Calculated properties

| compound | space group | method | heat of formation [eV per atom] |
|---|---|---|---|
| Zr3In2Si | P4/mmm | PET-OMat-S (machine-learned potential) | -0.40 |